First-principles data

Formula	System	Theory	Remark	Result
polar orthorhombic (Pca21) ZrO2 with La on 12.5% of the cation sites and compensating vacancies on 3.12% of the O sites, with the dopants filling adjacent cation planes in turn, normal to the polar phase's a axis	stress-free, Zr28La4O62 cell, lowest unconstrained path found for polarization reversal in 32 formula units	PBEsol	not checked against measurements; a more distorted form of the stress-free polar phase is lower	polarization switching barrier 60.9 meV per formula unit
polar orthorhombic (Pca2_1) HfO$_{2}$, Y on 6.25% of cation sites, Si on 3.12% of cation sites, compensating O vacancies on 1.56% of O sites	zero external stress, single Hf$_{29}$Y$_{2}$SiO$_{63}$ SQS cell, lowest-lying free (unconstrained) switching path found, 32-f.u. cell	HSE06 on r²SCAN+rVV10 geometries	not checked against measurements; the saddle is unconfirmed	polarization switching barrier 26.1 meV per formula unit
Ca/Mo co-substituted Pca2₁ ZrO$_{2}$ (Ca on 3.12% of cation sites, Mo on 3.12% of cation sites)	zero stress, single Zr$_{30}$CaMoO$_{64}$ SQS, homogeneous polarization switching via Pbcm, O ions crossing the cation planes	r²SCAN+rVV10	not checked against measurements	polarization switching barrier 126.2 meV per formula unit; energy of the switched state relative to the initial state, with the dopant sites unchanged 0.2 meV per formula unit; P$_{sp}$ (half the switching charge along c) 67.4 μC cm⁻²
wurtzite AlN with Hf on 6.25% of the cation sites and compensating vacancies on 2.08% of the cation sites	stress-free, one quasi-random Al44Hf3N48 cell, lowest unconstrained path found for polarization reversal in 48 formula units	LDA	not checked against measurements	polarization switching barrier 81.0 meV per formula unit
polar orthorhombic (Pca21) Hf$_{0.5}$Zr$_{0.5}$O$_{2}$ with Y on 6.25% of the cation sites and compensating vacancies on 1.56% of the O sites	ε = -2% (biaxial), (111) film, Hf$_{15}$Zr$_{15}$Y$_{2}$O$_{63}$ SQS supercell, uniform P reversal along the tetragonal-mediated path	LDA	not checked against measurements	polarization switching barrier 38.0 meV per formula unit; energy of the switched state relative to the initial state, with the dopant sites unchanged 18.1 meV per formula unit; P$_{sp}$ (half the switching charge along c) 53.7 μC cm⁻²
Y-doped wurtzite AlN with Y on 25% of cation sites	zero external stress, single Al$_{36}$Y$_{12}$N$_{48}$ SQS cell, lowest-lying free (unconstrained) switching path found, 48-f.u. cell	HSE06 on r²SCAN+rVV10 geometries	not checked against measurements	polarization switching barrier 52.9 meV per formula unit
polar orthorhombic (Pca21) ZrO2 with Ga on 12.5% of the cation sites and compensating vacancies on 3.12% of the O sites	stress-free, one quasi-random Zr28Ga4O62 cell, lowest unconstrained path found for polarization reversal in 32 formula units	HSE06 on r²SCAN+rVV10 geometries	not checked against measurements; the polar phase is strongly distorted; the saddle is unconfirmed; may be too low	polarization switching barrier 73.0 meV per formula unit
wurtzite-type ZnO with lithium substituted on 16.7% and boron on 16.7% of the cation sites	stress-free, single Zn$_{32}$Li$_{8}$B$_{8}$O$_{48}$ special quasirandom structure, collective polarization reversal through the hexagonal-BN-like intermediate	r²SCAN+rVV10	not checked against measurements	polarization switching barrier 156.2 meV per formula unit; energy of the switched state relative to the initial state, with the dopant sites unchanged 16.3 meV per formula unit; P$_{sp}$ (half the switching charge along c) 89.8 μC cm⁻²